Task: estimate the HISS result for Ga4 In3 Sb7 in No. 160.
Answer: computed band gap 0.42 eV